We ran the relaxation of a second structure type (r²SCAN+rVV10) on β-AlNaO2 and found that its DFT band gap change on transformation to the α-NaFeO2-type structure is 1.32 eV and its ΔV/V0 (original phase → α-NaFeO2 type) is -23.4 %.

When chalcopyrite ZnGeSb2 in I-42d is calculated with the relaxation of a second structure type (r²SCAN), the DFT band gap change on transformation to the α-NaFeO2-type structure is -0.14 eV and the ΔV/V0 (original phase → α-NaFeO2 type) is -18.7 %.